C₄N₅Te₃ in #2 by r2SCAN+D3(BJ) → E_f 0.5 eV per atom
ScRh4Ga3 in Pmmm by WC (remark: doubtful: it includes the strain energy of another functional's geometry) → E_f -0.8 eV per atom
TaAg₅ in #12 by EAM (force field) → average volume per atom 17 A^3/atom
Hf2ZrS3Se3 in Cm by r2SCAN+D3(BJ) → E_f -1.7 eV per atom